Simulation summary

Within r2SCAN meta-GGA, the Σ29 (520)[001] symmetric tilt grain boundary in fcc Au is found to have a minimum Au-Au distance of 2.70 Å.